HSE06 ΔSCF on r²SCAN+rVV10 geometries gives a surface Zr atom (bonded to 6 O, and to Cl of the adsorbate; 1.3 Å below the adsorbate-free surface's top heavy atom; one of 3 alike) beside reacted SOCl2 (split into ClOS (on O and Zr) and Cl (on Zr)) on bare m-ZrO2(-111) surface (0.75 nm⁻² coverage) (remark: its lab check passed, but had no case like this; other products may be lower; less sure for a transition metal in a compound) a Zr 3d5/2 relative binding energy (substrate line set to zero) of 0.06 eV.